BiIr2NbS8, neutral Ir vacancy (site 2 of 2) in a sheet, 36-atom cell, from the pure elements by r2SCAN => formation enthalpy 4.14 eV